Calculated properties

Compound & Case & Method & Remark & Forward-switching intrinsic E_c, from the steepest gradient of the energy–polarization path [MV/cm] & Backward-switching intrinsic E_c, from the steepest gradient of the energy–polarization path [MV/cm] \\
\hline
polar orthorhombic (Pca21) Hf0.5Zr0.5O2 with Ti on 12.5% of the cation sites & (001) film at 0% biaxial strain, one quasi-random Hf14Zr14Ti4O64 cell, uniform polarization reversal through the tetragonal structure & DFT (PBEsol) & the same calculation in r2SCAN+rVV10 missed its lab check; the tetragonal structure is distorted; real films switch at far lower fields & 10.2 & 12.3 \\